Calculations on Si3PON5 [P1] with PBEsol yield a largest single-atom displacement induced by the self-trapped electron of 0.000 angstrom.